Calculated properties

[PBE+D3(BJ)] monoclinic HfSSe (P21/m, no. 11), Te_S defect, 1 in 8: ΔE_sub = 1.4 eV
[SevenNet-l3i5 (machine-learned potential)] α-tin monoxide (P4/nmm, no. 129), N_O defect, 1 in 16 (remark: doubtful: it includes the strain energy of another functional's geometry): ΔE_sub = 3.4 eV
[PBEsol] GaP (gallium phosphide): highest Γ-point phonon frequency of the simulation cell = 359.5 cm-1
[HSE06@PBE] tetragonal ordered PbS0.8Te0.2 (I4/m, no. 87), (110) face, 13.4 Å film: calculated energy band gap = 1.3 eV